First-principles data

When [In(C2O4)3]³⁻ in aqueous solution (distorted octahedral, singlet, ligand bound by 6 carboxyl O; ligand, in any protonation state: oxalate) is calculated with ωB97M-V/SMD//B3LYP-D4 with no outer waters, the Wiberg bond index between In and the carboxyl O of the ligand is 0.34.